{"formula": "Si₂TaTi", "sg": "Cmmm", "xc": "DFT (r2SCAN)", "average DOS within approximately ±0.2 eV of the Fermi level [states/eV per atom]": 0.471}